First-principles data

When a neutral vacant Ge site (next to 3 Hf and 6 Rh) in HfRhGe [P31m, #157] (27-atom host supercell) is calculated with DFT (r2SCAN), the mean radial displacement of the defect's first coordination shell (positive outward) is -0.156 Å and the greatest distance moved by any host atom is 0.498 Å.

We ran DFT (r2SCAN) on a neutral Au-on-Ta antisite (site 1 of 2) in Ta4AuC2P [P-6m2] (32-atom cell) and found that its mean radial displacement of the defect's first coordination shell (positive outward) is 0.142 Å and its greatest distance moved by any host atom is 0.195 Å.

When a neutral Mo antisite on the Sn site (site 1 of 2) in NbMoSn2S8 [Pmm2, #25] (24-atom host supercell) is calculated with r2SCAN+rVV10, the mean radial displacement of the defect's first coordination shell (positive outward) is -0.171 Å and the greatest distance moved by any host atom is 0.223 Å.

When a neutral Ca antisite on the Pt site (13-fold site) in Ba2CaPt7B2 [C2/m, #12] (36-atom host supercell) is calculated with DFT (r2SCAN) (remark: doubtful: a label or description may not fit the structure that was computed), the mean radial displacement of the defect's first coordination shell (positive outward) is 0.169 Å.

We ran DFT (r2SCAN) on a neutral vacant Si site (5-fold site) in Y2Pd4ZnSi3 [P-4m2, #115] (30-atom host supercell) and found that its mean radial displacement of the defect's first coordination shell (positive outward) is -0.341 Å and its greatest distance moved by any host atom is 1.418 Å.

When a neutral As-on-In antisite (site 1 of 4) in In4GaAsSb4 [R3m] (30-atom cell) is calculated with DFT (r2SCAN), the mean radial displacement of the defect's first coordination shell (positive outward) is -0.014 Å and the greatest distance moved by any host atom is 0.044 Å.

When a neutral vacant Sc site in Sc2Te3 [Immm, #71] (45-atom host supercell) is calculated with DFT-PBEsol, the mean radial displacement of the defect's first coordination shell (positive outward) is -0.075 Å and the greatest distance moved by any host atom is 0.212 Å.

We ran DFT (r2SCAN) on a neutral Zn antisite on the Sn site (9-fold site) in Co2ZnSn4 [R-3m, #166] (28-atom host supercell) and found that its mean radial displacement of the defect's first coordination shell (positive outward) is -0.048 Å and its greatest distance moved by any host atom is 0.102 Å.

We ran DFT (r2SCAN) on a neutral vacant S site in Pd2AgS3 [P-3m1, #164] (36-atom host supercell) and found that its mean radial displacement of the defect's first coordination shell (positive outward) is -0.659 Å and its greatest distance moved by any host atom is 2.376 Å.

When a neutral Al vacancy in ZrTa2AlC2 [P63/mmc] (48-atom cell) is calculated with DFT (r2SCAN), the mean radial displacement of the defect's first coordination shell (positive outward) is -0.013 Å and the greatest distance moved by any host atom is 0.090 Å.

When a neutral Rh antisite on the Mn site (site 3 of 3) in La2Mn3RhP4 [P-4m2, #115] (30-atom host supercell) is calculated with DFT (r2SCAN), the mean radial displacement of the defect's first coordination shell (positive outward) is 0.097 Å and the greatest distance moved by any host atom is 0.326 Å.

We ran DFT (r2SCAN) on a neutral vacant N site (next to 2 Hf and 4 Zr) in HfZrCN [P4mm, #99] (48-atom host supercell) and found that its mean radial displacement of the defect's first coordination shell (positive outward) is 0.072 Å and its greatest distance moved by any host atom is 0.077 Å.

When a neutral Pt-on-Ag antisite (site 3 of 7) in Pt5Ag7 [Pm] (36-atom cell) is calculated with DFT (r2SCAN), the mean radial displacement of the defect's first coordination shell (positive outward) is -0.012 Å and the greatest distance moved by any host atom is 0.036 Å.

We ran DFT (r2SCAN) on a neutral La-on-Ga antisite (4-fold site) in La2Pt4Ga3Si [P-4m2] (30-atom cell) and found that its mean radial displacement of the defect's first coordination shell (positive outward) is 0.211 Å and its greatest distance moved by any host atom is 0.215 Å.

We ran DFT-PBEsol on a neutral vacant Mn site in MnFeGe [P-62m, #189] (27-atom host supercell) and found that its mean radial displacement of the defect's first coordination shell (positive outward) is -0.020 Å and its greatest distance moved by any host atom is 0.182 Å.

When a neutral vacant O site (next to 3 Sc and 3 Zn) in Sc2Zn2O5 [P-3m1, #164] (36-atom host supercell) is calculated with DFT (r2SCAN), the mean radial displacement of the defect's first coordination shell (positive outward) is -0.049 Å and the greatest distance moved by any host atom is 0.784 Å.